DFT results

1. monoclinic Ag7Cu2(100) surface in #12, slab thickness = 13.0 Å: BEEF-vdW (remark: doubtful: it includes the strain energy of another functional's geometry) γ_surf 1.04 J/m^2
2. orthorhombic TaW5Mo6(001) surface in #71, slab thickness = 20.1 Å: SevenNet-l3i5 (machine-learned potential) γ_surf 3.01 J/m^2
3. TlSe-type TlS(101) surface, slab thickness = 5.1 Å: PET-OMAD-S (machine-learned potential) γ_surf 0.23 J/m^2
4. tetragonal V3Al(110) surface in #123, slab thickness = 4.3 Å: PBEsol γ_surf 2.37 J/m^2
5. La5Ir2Zn5 in C2/m, (100) surface, 17.2 Å film: PET-OMat-S (machine-learned potential) γ_surf 0.79 J/m^2
6. Ti4CO in I41md, (110) surface, 7.4 Å film: r2SCAN+D3(BJ) (remark: doubtful: it includes the strain energy of another functional's geometry) γ_surf 3.23 J/m^2
7. Cs2IrClBr5 in I4mm, (100) surface, 11.0 Å film: LDA (remark: doubtful: it includes the strain energy of another functional's geometry) γ_surf 0.19 J/m^2
8. tetragonal Au2Sn(101) surface in #139, slab thickness = 13.6 Å: LDA (remark: doubtful: it includes the strain energy of another functional's geometry) γ_surf 0.83 J/m^2
9. monoclinic Nb3Al8(100) surface in #12, slab thickness = 9.2 Å: r2SCAN γ_surf 2.02 J/m^2
10. orthorhombic CaMg5Cu2(100) surface in #71, slab thickness = 10.2 Å: r2SCAN γ_surf 0.86 J/m^2
11. orthorhombic ZnTa2O6(100) surface in #44, slab thickness = 8.4 Å: HISS (remark: doubtful: it includes the strain energy of another functional's geometry) γ_surf 1.22 J/m^2
12. monoclinic Nb2Co7(001) surface in #12, slab thickness = 11.7 Å: PBEsol γ_surf 2.78 J/m^2
13. Y2Se3 in C2/c, (010) surface, 12.0 Å film: WC (remark: doubtful: it includes the strain energy of another functional's geometry) γ_surf 0.47 J/m^2
14. monoclinic HfTiN(001) surface in #12, slab thickness = 4.8 Å: r2SCAN γ_surf 1.94 J/m^2
15. Nb2Te in C2/m, (110) surface, 10.2 Å film: r2SCAN γ_surf 1.30 J/m^2
16. tetragonal RbLiCl2(100) surface in #129, slab thickness = 7.1 Å: r2SCAN+rVV10 γ_surf 0.30 J/m^2
17. orthorhombic HfTi2N2(010) surface in #71, slab thickness = 8.2 Å: PET-OMAD-S (machine-learned potential) γ_surf 1.83 J/m^2
18. rhombohedral Ca4In3(11-20) surface in #148, slab thickness = 14.5 Å: PBEsol γ_surf 0.74 J/m^2
19. tetragonal TiRhCu2(100) surface in #139, slab thickness = 5.3 Å: rMS-RPBEl (remark: doubtful: it includes the strain energy of another functional's geometry) γ_surf 2.29 J/m^2
20. hexagonal AuAg(11-20) surface in #187, slab thickness = 8.6 Å: PET-MAD-S 1.6 (machine-learned potential) γ_surf 1.05 J/m^2
21. hexagonal CrAl3(0001) surface in #194, slab thickness = 4.5 Å: PBEsol+SOC γ_surf 1.26 J/m^2
22. rhombohedral Sr2PtAl(11-20) surface in #160, slab thickness = 10.8 Å: PBEsol γ_surf 0.71 J/m^2
23. Cd2Zn3S5 in Cm, (010) surface, 5.8 Å film: WC (remark: doubtful: it includes the strain energy of another functional's geometry) γ_surf 0.58 J/m^2
24. Cu2O in P43212, (101) surface, 3.5 Å film: BEEF-vdW (remark: doubtful: it includes the strain energy of another functional's geometry) γ_surf 0.39 J/m^2
25. rhombohedral V4W(11-20) surface in #166, slab thickness = 8.5 Å: LDA (remark: doubtful: it includes the strain energy of another functional's geometry) γ_surf 2.94 J/m^2
26. monoclinic In3SnBi(110) surface in #12, slab thickness = 8.3 Å: HSE12s+SOC (remark: doubtful: it includes the strain energy of another functional's geometry) γ_surf 0.32 J/m^2
27. cubic CoPtZn2(110) surface in #225, slab thickness = 10.4 Å: r2SCAN γ_surf 1.05 J/m^2
28. half-Heusler NaCdAs(110) surface, slab thickness = 18.4 Å: PET-OMAD-S (machine-learned potential) γ_surf 0.36 J/m^2
29. trigonal Fe2Co3Ge(10-10) surface in #164, slab thickness = 3.4 Å: HISS (remark: doubtful: it includes the strain energy of another functional's geometry) γ_surf 2.39 J/m^2
30. cubic ScPdAuZn(110) surface in #216, slab thickness = 13.5 Å: LDA (remark: doubtful: it includes the strain energy of another functional's geometry) γ_surf 1.41 J/m^2
31. TiTa2 in I4/mmm, (110) surface, 11.6 Å film: r2SCAN γ_surf 2.31 J/m^2
32. HfNbSn in I4/mmm, (100) surface, 4.0 Å film: PBEsol γ_surf 2.02 J/m^2